First-principles data

r²SCAN+D3(BJ)-ATM predicts that a neutral Si-on-Rh antisite defect (Si_Rh) in LaRhSiN (P4/nmm) (supercell size: 32 atoms) has an average DOS within approximately ±0.4 eV of the Fermi level of 0.332 states/eV per atom.
r2SCAN meta-GGA gives Y substituting for Sc (Y_Sc) (next to 12 Ga) in Sc₃Cu₂Ga₉ (Immm) (16.7% Y doping) an average DOS within approximately ±0.4 eV of the Fermi level of 0.321 states/eV per atom.